{"compound": "InP", "space_group": "F-43m", "system": "ordered alloy with Sb on 1 of 8 P sites, neutral In8P7Sb cell of symmetry F-43m, in shear on (111) along [11-2], other stresses relaxed", "method": "r²SCAN", "normal strain εn across the shear plane at γ = 35% [%]": -1.2}